Calculated properties

When H$_2$S on unpassivated, bare Cu(111) (not dissociated, surface concentration 1.14E14 cm-2) is calculated with rev-vdW-DF2, the minimum S-Cu distance between adsorbate S and surface Cu is 2.40 Å.